Simulation summary

lone Ti adatom on 1.5% biaxially compressed Cu(110) by transition-state theory on RPBE with r2SCAN+rVV10's prefactor (remark: not checked against measurements; the prefactor is assumed, and may be tenfold off; only a scale, as the barrier is under 3 kT) → rate per path of the adatom exchange mechanism with a surface-layer atom at 400 °C 2.2e+11 s⁻¹